Simulation summary

At the LAK + Boltzmann transport with a constant mean free path level, L10 VRh (r2SCAN-optimized geometry) (remark: the same calculation in r2SCAN missed its lab check; the lattice has imaginary phonons at 295 K in one or more functionals) shows an apparent carrier concentration from the magnitude of the mean Hall coefficient at 295 K of 7.97 ×10²² cm⁻³ and a Hall mobility per nm of mean free path at 295 K of 1.48 cm2/V·s. At the HSE06 on r2SCAN geometries level, an O atom (bonded to 3 Ga; 3.27 Å from the defect) at an O vacancy holding one H (charge -1; as H on metal; the missing O was bonded to 1 In and 2 Ga; nearest metals Ga at 1.7 Å, In at 1.8 Å, Ga at 2.3 Å, Ga at 3.2 Å and Ga at 3.3 Å) in non-crystalline In–Ga–Zn oxide with [In]:[Ga]:[Zn] = 1:4:1 (remark: such values missed their lab check; a learned potential made the glass; metals trap two of the electrons, and in HSE06 such forms are almost never as stable as charge +1) shows a ¹⁷O NMR quadrupolar coupling parameter C_Q of 4.79 MHz.